1. tetragonal Ag2AlBO4 [I-4]: LDA (remark: doubtful: it includes the strain energy of another functional's geometry) energy of formation -1.91 eV per atom